DFT results

r2SCAN+rVV10 run on C21H16NOP in P-1, No. 2 finished: oxygen 2p occupation number per atom = 4.7, occupied O 2p band centre relative to the VBM = -3.30 eV, nitrogen 2p occupation number per atom = 3.7, occupied N 2p band centre relative to the VBM = -6.43 eV